Simulation summary

Formula & System & Theory & Remark & Result \\
\hline
CHNC* dissociation into CH* and CN* on Mo(111) & - & optB88-vdW//rev-vdW-DF2 & not checked against measurements & reaction energy (each species adsorbed separately) -0.92 eV \\
dissociation of adsorbed Rh(cyclo[CCHCHCHCH])(C$_{2}$H$_{4}$)$_{2}$ into Rh(C$_{2}$H$_{4}$)$_{2}$* and cyclo[CCHCHCHCH]* on Rh(111) & - & RPBE//rev-vdW-DF2 & this method puts whole depositions too far uphill & reaction energy (each species adsorbed separately) 0.40 eV \\
dissociation of adsorbed SiHCl to adsorbed SiCl and H on Sc/Si-terminated ScSi(010) (unit cell with c < a < b) & - & r2SCAN+rVV10//rev-vdW-DF2 & not checked against measurements; a bond is so stretched that an adsorbate may be little more than its pieces & reaction energy (each species adsorbed separately) -0.71 eV \\
reaction IrH(PF$_{3}$)$_{4}$* + H* → Ir(PF$_{3}$)$_{4}$* + H$_{2}$* on the Al/Ir-terminated IrAl(110) surface & - & optB88-vdW//rev-vdW-DF2 & this method puts whole depositions too far uphill & reaction energy (each species adsorbed separately) 0.10 eV \\
dehydrated a-SiO$_{2}$ (1.4 free OH nm⁻², strained and exposed Si) & reaction SiH4 → SiH3* + H* (opening one of the surface's Si-O bonds), 1.45 nm² cell & ωB97M-V//r2SCAN+rVV10 & not checked against measurements; one patch of a glass that a learned potential made; the slab has a lower form & reaction energy (from the separated reactants to the adsorbed products) -1.52 eV \\
step from cyclo[CCCH$_{2}$CH$_{2}$CCHCH$_{2}$CH]* and O* (initial state) to cyclo[CCCH$_{2}$CH$_{2}$CCCH$_{2}$CH]* and OH* (final state) on the Ir(111) facet & - & optB88-vdW//rev-vdW-DF2 & not checked against measurements & reaction energy (each species adsorbed separately) 0.23 eV \\
unpassivated clean GaN(11$\bar{2}$0) surface & reaction Si (adatom) + Ga (top layer) → Si (top layer) + Ga (adatom) (an adatom's exchange into the top layer), 1.14 nm² cell & RPBE//r2SCAN+rVV10 & not checked against measurements & reaction energy -2.08 eV \\
reaction dmap* + CH3OH* → Hdmap* + CH3O* on Ni(111) & Hdmap: 1-dimethylamino-2-propanol, dmap: 1-dimethylamino-2-propoxide & optB88-vdW//rev-vdW-DF2 & not checked against measurements & reaction energy (each species adsorbed separately) 0.25 eV \\
reaction NH$_{3}$* + F* → NH$_{2}$* + HF* on the Ni/Si-terminated NiSi(111) surface & - & optB88-vdW//rev-vdW-DF2 & not checked against measurements & reaction energy (each species adsorbed separately) 1.63 eV \\
N(CH$_{3}$)$_{2}$* + O* → CH$_{3}$NCH$_{2}$* + OH* step on the (0001) surface of Ru & - & optB88-vdW//rev-vdW-DF2 & not checked against measurements & reaction energy (each species adsorbed separately) 0.40 eV \\
NH$_{2}$/NH-terminated amorphous Si$_{3}$N$_{4}$ (4.3 NH$_{2}$/nm², 4.3 NH/nm²) & reaction N-[C4H8O]* + Hf(NEtMe)4 → N-Hf(NEtMe)3* + [C4H8O]NEtMe* (Hf(NEtMe)4 = tetrakis(ethylmethylamido)hafnium) at a full inhibitor layer of butanal (bound by butanal → C4H8O*; 0.9 per nm²), 1.16 nm² cell & rev-vdW-DF2//r2SCAN+rVV10 & not checked against measurements; its edge-sharing tetrahedra may be unusually reactive; one patch of a glass that a learned potential made; the slab has a lower form & reaction energy (from the separated reactants to the adsorbed products) 0.05 eV \\
dissociation of adsorbed CH$_{2}$NH$_{2}$ into adsorbed CH$_{2}$ and NH$_{2}$ on the Al-terminated RuAl(100) surface & - & rev-vdW-DF2 & not checked against measurements & reaction energy (each species adsorbed separately) -0.17 eV \\
vitreous TiO$_{2}$ & reaction Ti-O + HF → Ti-F + H-O of one molecule with one Ti-O bond, at one 2.17 Å bond picked as typical, with the attacked Ti bonded to 6 O, and the leaving O to 3 Ti at angles of 102° and 112° to the bond & r2SCAN+rVV10 & this method missed its lab check on reaction energies; a learned potential made the glass; other bonds change too; the search is unsure in glasses with a metal; the molecule splits at another bond first; the attacked bond doesn't fully break & reaction energy (from the free gas and the empty glass, negative if favourable) 0.02 eV \\
loss of one I atom from adsorbed Al(C$_{2}$H$_{5}$)$_{3}$I to the Al/Sc-terminated Al$_{3}$Sc(111) surface, leaving Al(C$_{2}$H$_{5}$)$_{3}$* and I* & - & rev-vdW-DF2 & this method puts whole depositions too far uphill & reaction energy (each species adsorbed separately) -0.44 eV \\
clean W(110) & reaction Mo(CO)6 → Mo(CO)5* + CO* at a full inhibitor layer of hexanethiol (bound by HexSH → C6H13S* + ½ H2; 6.1 per nm²), less one molecule per cell,, 1.48 nm² cell & optB88-vdW//r2SCAN+rVV10 & not checked against measurements; the reference layer relaxed to a lower form & reaction energy (from the separated reactants to the adsorbed products) -0.51 eV \\
scission of SiHF* into SiH* and F* on the (011) face of IrSi terminated by Si (axes b < a < c) & - & RPBE//rev-vdW-DF2 & not checked against measurements & reaction energy (each species adsorbed separately) -0.12 eV \\
scission of SiH$_{3}$I* into SiH$_{2}$I* and H* on the (011) face of PtSi terminated by Si (axes b < a < c) & - & RPBE//rev-vdW-DF2 & not checked against measurements & reaction energy (each species adsorbed separately) -1.39 eV \\
a-HfO$_{2}$ slab with 6.7 surface OH per nm² & reaction [C4H9S]* + HfI4 → I* + [C4H9S]HfI3 at a full inhibitor layer of butanethiol (bound by BuSH + OH* → C4H9S* + H2O; 3.3 per nm²), less one molecule per cell,, 1.19 nm² cell & rev-vdW-DF2//r2SCAN+rVV10 & not checked against measurements; one patch of a glass that a learned potential made & reaction energy (from the separated reactants to the separated products) 0.15 eV \\
conversion of adsorbed AlH(CH$_{3}$)$_{2}$ and adsorbed RhCl(CO)$_{2}$ into adsorbed AlH(CH$_{3}$)$_{2}$Cl and adsorbed Rh(CO)$_{2}$ on Al/Rh-terminated RhAl(110) & - & rev-vdW-DF2 & this method puts whole depositions too far uphill; a bond is so stretched that an adsorbate may be little more than its pieces & reaction energy (each species adsorbed separately) -0.78 eV \\
vitreous Hf$_{2}$Si$_{2}$O$_{5}$N$_{2}$ & reaction Si-N + NH3 → Si-NH2 + H-N of one molecule with one Si-N bond, at one 1.78 Å bond picked for a low transition state and for a low product, with the attacked Si bonded to 3 O and 1 N, and the leaving N to 3 Si at angles of 116° and 120° to the bond & r2SCAN on r2SCAN+rVV10 geometries & the same calculation in r2SCAN+rVV10 missed its lab check on reaction energies; a learned potential made the glass; other bonds change too; the search is unsure in glasses with a metal & reaction energy (from the free gas and the empty glass, negative if favourable) -1.17 eV \\
formation of SiH$_{2}$OCH(CH$_{3}$)$_{2}$* and an adsorbed hydrogen atom from SiH$_{3}$OCH(CH$_{3}$)$_{2}$* on silicon-terminated C49-type TiSi$_{2}$(021) (Miller indices for a < c < b) & - & RPBE//rev-vdW-DF2 & not checked against measurements & reaction energy (each species adsorbed separately) -0.85 eV \\
Si$_{0.5}$Ge$_{0.5}$(001)-2×1 with H surface coverage, in-plane lattice constant fixed to that of Si (ε = −2.0%) & reaction H* + H* → H2(g) (recombinative desorption) at the two atoms of one dimer (Si-H and Ge-H), 2.36 nm² cell & rev-vdW-DF2//r2SCAN+rVV10 & not checked against measurements; one random arrangement of the alloy; other bonds change too; the surface rearranged as it relaxed & reaction energy (to the separated products) 1.38 eV; reaction energy (to the adsorbed products, before desorption) 1.32 eV; desorption energy of the gaseous product 0.06 eV \\
a-Al$_{2}$O$_{3}$ slab with 7.2 surface OH per nm² & reaction AlMe3 → AlMe2* + Me* (AlMe3 = trimethylaluminium) at a full inhibitor layer of (dimethylamino)trimethylsilane (bound by SiMe3(NMe2) + H* → SiC3H9* + C2H7N; 2.7 per nm²), less one molecule per cell,, 1.11 nm² cell & rev-vdW-DF2//r2SCAN+rVV10 & not checked against measurements; one patch of a glass that a learned potential made; the slab has a lower form & reaction energy (from the separated reactants to the adsorbed products) 0.18 eV \\
the reaction SiCH3* + H* → CH4* + Si* on Si-terminated tetragonal MoSi2(112) & - & r2SCAN+rVV10//rev-vdW-DF2 & not checked against measurements; the surface itself rearranges & reaction energy (each species adsorbed separately) 0.60 eV \\
GaN(0001) with 75% of the surface Ga atoms bearing OH and 25% bearing H$_{2}$O & reaction SiMe3(NMe2) → SiC5H15N(H)* (in which the surface's O-H bond parts, with what it took from the surface in brackets; SiMe3(NMe2) = (dimethylamino)trimethylsilane), 1.05 nm² cell & rev-vdW-DF2//r2SCAN+rVV10 & not checked against measurements; the polar slab has an unscreened field; the slab has a lower form & reaction energy (from the separated reactants to the adsorbed products) -0.78 eV \\
TaI$_{5}$* → TaI$_{4}$* + I* on the Si-terminated TaSi$_{2}$(10$\bar{1}$2) surface & - & RPBE//rev-vdW-DF2 & this method puts whole depositions too far uphill; the surface itself rearranges & reaction energy (each species adsorbed separately) -1.15 eV \\
hydroxylated monoclinic ZrO2(-111), with 2.3 terminal OH, 2.3 bridging OH and 2.3 H2O per nm² & reaction O-H* + Hf(NEtMe)4 → O-Hf(NEtMe)3* + HNEtMe (first ligand exchange), 1.33 nm² cell & ωB97M-V//r2SCAN+rVV10 & not checked against measurements & reaction energy (from the separated reactants to the separated products) -1.91 eV; reaction energy (from the separated reactants to the separated products, at the best site found) -2.89 eV; reaction energy (from the separated reactants to the adsorbed products, before desorption) -2.55 eV; desorption energy of the gaseous product 0.64 eV \\
H$_{2}$* + I* → HI* + H* on the silicon-terminated (110) surface of Mo$_{3}$Si & - & optB88-vdW//rev-vdW-DF2 & not checked against measurements & reaction energy (each species adsorbed separately) 1.22 eV \\
the reaction SiBr2Cl2* → SiBrCl2* + Br* on Si-terminated NbSi2(10-12) & - & r2SCAN+rVV10//rev-vdW-DF2 & not checked against measurements & reaction energy (each species adsorbed separately) -1.39 eV \\
hydrogenated amorphous silicon carbonitride (SiCN:H) with 39% H (modelled as Si36N22C28H54) & reaction Si-N + H2 → Si-H + H-N of one molecule with one Si-N bond, mean over 3 typical bonds & r2SCAN on r2SCAN+rVV10 geometries & the same calculation in r2SCAN+rVV10 missed its lab check on reaction energies; the glass is a bond-switching model & reaction energy (from the free gas and the empty glass, negative if favourable) 1.21 eV \\
amorphous WO3 with 4.1 OH per nm² (a model of tungsten's native oxide) & reaction SiMe3(NMe2) → SiC5H15N(H)* (in which the surface's O-H bond parts, with what it took from the surface in brackets; SiMe3(NMe2) = (dimethylamino)trimethylsilane), 1.46 nm² cell & r2SCAN+rVV10 & not checked against measurements; one patch of a glass that a learned potential made & reaction energy (from the separated reactants to the adsorbed products) -1.69 eV \\
Cu$_{2}$O(100) with 5.6 bridging OH/nm² (model of native copper oxide) & reaction Ru(EtCp)2 → C14H17Ru* + H* (by C-H scission; Ru(EtCp)2 = bis(ethylcyclopentadienyl)ruthenium) at a full inhibitor layer of acetic acid (bound by AcOH + OH* → C2H3O2* + H2O; 5.6 per nm²), 1.43 nm² cell & r2SCAN+rVV10 & not checked against measurements; other bonds change too & reaction energy (from the separated reactants to the adsorbed products) 1.26 eV \\